DFT results

With vdW-DF3-opt1, we obtain for the (001) surface of CaPdIn2 in Cmcm (7.7 Å film) (remark: doubtful) a density of states within about 0.2 eV of the Fermi level of 0.636 states/eV per atom. Calculations on Hf on the W site in Al5 W1 in C2/c (1 of 6 replaced) with r2SCAN yield a lattice constant a of 8.535 Å, a lattice constant b of 4.930 Å, a lattice constant c of 9.228 Å, a mean distance from the doped site to its 12 nearest neighbours of 2.825 Å and a change in volume per atom of 1.765 %. With rev-vdW-DF2, we obtain for a sheet of WMo2ReS8 in Cm (2 layers) a work function of 4.3 eV. Calculations on a (100)-oriented surface of O2 V1 in I4/m (10.0 Å thick film) with HSE06 yield a largest spin moment on one atom of 0.904 μB. Calculations on Cd1 Se2 Sn1 in P-1 with HSE06 yield a theoretical gap between filled and empty levels of 0.059 eV. Calculations on Si on the Ga site (site 2 of 3) in Al1 As5 B1 Ga3 in Cm (1 of 15 replaced) with r2SCAN+rVV10 (remark: doubtful: it includes the strain energy of another functional's geometry) yield a substitution energy of 1.5 eV. Calculations on a neutral Cu interstitial in LaBSiO5 in P31 (24-atom cell) with r2SCAN+D3(BJ) yield a net spin moment of the cell of 1 μB. Calculations on Al3 La2 Zn5 in P-4m2 with HSE06 yield a density of states within about 0.4 eV of the Fermi level of 0.363 states/eV per atom. Calculations on a neutral Cs vacancy in Cs2 Li2 Se4 Zr1 in C222 (pure-element reservoirs, 36-atom supercell) with r2SCAN+SOC (remark: doubtful: it includes the strain energy of another functional's geometry) yield a formation energy of 3.8 eV. Calculations on Zr substituting for Ca (6-fold site) in Ca4IrO6 in R-3c (1 in 16) with r2SCAN yield a lattice constant a of 9.343 Å, a lattice constant c of 11.15 Å, a mean distance from the doped site to its 6 nearest neighbours of 2.137 Å and a change in volume per atom of -0.412 %. With r2SCAN, we obtain for a (110)-oriented surface of Al2 Ge1 S1 in I-42d (5.9 Å thick film) a work function of 5.0 eV. With SOGGA, we obtain for a (001)-oriented surface of Al1 P3 Si1 in Pnma (12.1 Å thick film) an electron affinity of 4.6 eV. Calculations on S2 Sn1 Zn1 in Cm with rev-vdW-DF2 yield a hole mass (harmonic mean over directions) of 0.474 m_e. Calculations on Cs3 K1 S2 in P-4m2 with HSE06 yield a lattice constant a of 5.665 Å and a lattice constant c of 8.007 Å. With r2SCAN+rVV10+SOC, we obtain for a (11-20)-oriented surface of Cl6 K1 Rb2 Rh1 in P-3m1 (10.5 Å thick film) an electron affinity of 4.3 eV. With MS-B86bl, we obtain for In1 Li2 Sb1 Se4 in I-4m2 a density of states within about 0.4 eV of the Fermi level of 0.130 states/eV per atom.